First-principles data

We ran DFT (r2SCAN) on γ-Ca2GeO4 and found that its STH level depth is 2.05 eV and its self-trapping energy EST of a hole is 0.782 eV. We ran r2SCAN+rVV10 on BaSnS3 in #62 and found that its STH level depth is 0.37 eV and its self-trapping energy EST of a hole is 0.09 eV. We ran DFT (r2SCAN) on Hf7TiO16 in #2 and found that its STH level depth is 1.25 eV and its self-trapping energy EST of a hole is 0.362 eV. We ran DFT (r2SCAN) on B3 MgS and found that its STH level depth is 0.95 eV and its self-trapping energy EST of a hole is 0.22 eV. When SiTeS in #14 is calculated with r2SCAN+rVV10, the STH level depth is 0.71 eV and the self-trapping energy EST of a hole is 0.202 eV. When LiNbO3-type ZnGeO3 in #161 is calculated with DFT (r2SCAN), the STH level depth is 1.07 eV and the self-trapping energy EST of a hole is 0.288 eV. When Sc3GaO6 in #148 is calculated with r2SCAN+rVV10, the STH level depth is 1.52 eV and the self-trapping energy EST of a hole is 0.44 eV. When Zn4Ta2O9 in P-3c1 is calculated with DFT (r2SCAN), the STH level depth is 0.93 eV and the self-trapping energy EST of a hole is 0.24 eV. We ran DFT (r2SCAN) on BaMgO2 in #152 and found that its STH level depth is 1.45 eV and its self-trapping energy EST of a hole is 0.54 eV. When pyrochlore Tm2Ti2O7 is calculated with DFT (r2SCAN), the STH level depth is 1.56 eV and the self-trapping energy EST of a hole is 0.428 eV. When wolframite-type ScNbO4 in #13 is calculated with DFT (r2SCAN), the STH level depth is 1.66 eV and the self-trapping energy EST of a hole is 0.57 eV. When Mg3In2Cl8 in C2/m is calculated with r2SCAN+rVV10, the STH level depth is 2.32 eV, the self-trapping energy EST of a hole is 0.98 eV and the hole polaron hopping barrier is 0.418 eV. We ran DFT (r2SCAN) on Na2ZrGeO5 in #14 and found that its STH level depth is 2.35 eV and its self-trapping energy EST of a hole is 0.909 eV. When CaCdSe2 in P-4m2 is calculated with r2SCAN+rVV10, the STH level depth is 0.54 eV and the self-trapping energy EST of a hole is 0.12 eV. When C6H6ON2S2 in #4 is calculated with r2SCAN+rVV10, the STH level depth is 0.56 eV and the self-trapping energy EST of a hole is 0.228 eV. When Na2TeO4 in #60 is calculated with DFT (r2SCAN), the STH level depth is 2.83 eV and the self-trapping energy EST of a hole is 1.203 eV.